Simulation summary

HSE06 predicts that a H atom occupying an O lattice site (HO) in normal spinel Al2MgO4 (remark: this charge state isn't settled) has a nearest-neighbour H–Mg distance, charge state +1 of 1.93 angstrom, a magnitude of the H displacement from its lattice site for defect charge +1 of 0.07 angstrom, a nearest-neighbour H–Al distance, charge state -1 of 1.75 angstrom and a magnitude of the H displacement from its lattice site for defect charge -1 of 1.35 angstrom.